First-principles data

Compound  Method  Remark  Result
P63/mmc Ti2GaC(10-10) on P-4m2 InGaSb2(100) [zincblende (110)]  r2SCAN+rVV10  this method failed a lab check: work of separation  work of separation 1.22 J/m²
I4/mmm BaO2(001) on F-43m AlAs(100)  r2SCAN+rVV10  -  work of separation 1.03 J/m²; shortest distance across 1.67 Å; interface dipole -0.79 eV
tetragonal AlGaAs2(112) [zincblende (110)]/tetragonal ZnSnP2(110) interface, fit 3  r2SCAN+rVV10  -  work of separation 1.89 J/m²; shortest distance across 2.35 Å; interface dipole -0.06 eV
orthorhombic ThSe2(001)/orthorhombic Cs2S3(110) interface  r2SCAN+rVV10  -  work of separation 0.68 J/m²; shortest distance across 2.90 Å; interface dipole 1.89 eV